Compound & Method & Remark & Dissociation energy at 0 K [eV] \\
\hline
H loss from MnH(CO)⁺ to give Mn(CO)⁺ in the gas phase & ωB97M-V//ωB97X-D3(BJ) & not checked against measurements & 2.54 \\